* hexagonal HfPdSi in P-62m: PBEsol (remark: without LO-TO splitting) top optical phonon 357 cm⁻¹